DFT results

Crystal; Symmetry; System; Functional; Remark; Result
monoclinic ZrO2; #14; substitutional Ni on the Zr site (Ni(Zr)), lowest-energy configuration for each charge state; hybrid DFT (HSE06); not checked against measurements; "relaxation volume (charge -2, Fermi level at the valence band top) 0.5 Å³; relaxation volume (charge -2, Fermi level at the conduction band bottom) 1.6 Å³"
clean m-HfO2(-111); -; "F atom (in F5W; bonded to W, and to Hf of the surface; one of 2 alike) of reacted WF6 (split into F5W (on Hf and O) and F (on Hf)), areal coverage of 0.76 per square nanometer"; PBEsol ΔSCF on r2SCAN+rVV10 geometries; "its lab check passed, but had no case like this; other products may be lower"; core-level F 1s binding energy (from the vacuum level of the adsorbate-free surface, calibrated to one measured line) 689.64 eV
gaseous MoCpH(CO)2; -; name: dicarbonyl(cyclopentadienyl)hydridomolybdenum; ωB97M-V//ωB97X-D3(BJ); a ground state's spin is unsure; electronic energy of the triplet relative to the singlet 0.12 eV
two-atom system of uncharged S and W in free space; -; lowest electronic state found, relative to the separated-atom limit; scalar-relativistic PBE0; "not checked against measurements; lacks spin-orbit coupling, which matters here"; "interaction energy (1.5 Å apart) 8.475 eV; interaction energy (1.6 Å apart) 2.881 eV; interaction energy (1.8 Å apart) -2.741 eV; interaction energy (2 Å apart) -4.296 eV"
InGaZnO4 in the amorphous phase; -; O atom (neighbours Ga at 1.84 Å (which has 4 O), Zn at 2.00 Å (4 O), Zn at 2.10 Å (5 O), Zn at 2.22 Å (5 O)), quenched structure 5, no defects, broadening of 1 eV, energy axis shifted so the ZnO peak matches experiment; r2SCAN with a full core hole; "such values missed their lab check; a learned potential made the glass"; "onset of the O K-edge absorption (where the cross-section reaches 0.25 Mb) 532.36 eV; centroid of the O K-edge absorption (over 528 to 548 eV) 538.53 eV; peak energy of the O K-edge absorption (1st of 3 peaks) 534.6 eV; peak energy of the O K-edge absorption (2nd of 3 peaks) 541.9 eV; peak energy of the O K-edge absorption (3rd of 3 peaks) 545.8 eV"
the reaction MoH* → Mo* + H* on Si-terminated hexagonal MoSi2(10-11); -; -; harmonic transition-state theory on r2SCAN+rVV10//rev-vdW-DF2; "the same calculation in rev-vdW-DF2 missed its lab check on barriers; the barrier may be too low, as DFT didn't follow the whole path"; "log10 of the forward rate constant in s⁻¹ (200 °C) 9.0; log10 of the forward rate constant in s⁻¹ (300 °C) 9.7; log10 of the forward rate constant in s⁻¹ (400 °C) 10.2; log10 of the backward rate constant in s⁻¹ (300 °C, per site at unit coverages) 9.1"
an adatom of Bi on free-standing monolayer 2H-MoSe2; -; -; hybrid DFT (HSE06); such sites, shapes and spins missed their lab check; "height of the Bi atom above the sheet's outer atomic plane (charge -1) 2.80 Å; Bader charge of the Bi atom (charge -1) -0.08 e"
CoSi2; #225; Si lattice sites left vacant at random, Si-site fraction 9%, overall site fraction 5.8/100; DFT-PBEsol; -; "typical distance from Co to the nearest Co 3.47 Å; typical distance from Co to the nearest Si 2.26 Å; typical distance from Si to the nearest Si 2.55 Å"
second transition state of Si-Ge bond breaking during aqueous etching of SiGe with HCl (modeled by the SiH2(GeH3)-GeH3 cluster); -; "3 further explicit waters, etchant at 1 mol/L, its parts already together, direct path with no adduct; at this point: H transfer"; B3LYP-D4/C-PCM; -; "Si-Ge distance (bond to the leaving group) 3.793 Å; magnitude of the imaginary frequency 299 cm-1"
oxygen vacancy with incorporated fluorine near the interface between amorphous HfO2 and the amorphous InGaZn4O7 beneath it; -; within non-crystalline InGaZn4O7, 0.9 Å from interface no. 2; DFT (r2SCAN); "one site in one model; not checked against measurements"; "passivation reaction energy (negative if exothermic) exchanging atoms with F2 molecules (Fermi level at mid-gap of amorphous InGaZn4O7) -5.07 eV; passivation reaction energy (negative if exothermic) from HF, releasing 1/2 H2 (Fermi level at mid-gap of amorphous InGaZn4O7) -2.25 eV"
Ge(100)-(2×1):H with one H per dimer Ge; -; ordered monolayer of the alkyne C8H6 (Ge-H* + R-C≡CH → Ge-CH=CHR*, R = phenyl), 2-molecule cell, 3.13 molecules/nm²; rev-vdW-DF2; "this kind of calculation missed its lab check; such changes were mostly too negative"; change in work function on coating (the step in the vacuum level, with no band bending) -0.78 eV
a-InZnO (In:Zn = 5:1); -; In atom (bonded to 6 O at 2.05 to 2.38 Å), defect-free, melt-quenched sample 1; r2SCAN with semicore states; "such values missed their lab check, which had only other elements; a learned potential made the glass"; quadrupole coupling C_Q of ¹¹⁵In -287 MHz